Calculated properties

* Ta3NbC in C2/m, (110) surface, 12.5 Å film: DFT (r2SCAN) surface formation energy 3.26 J/m2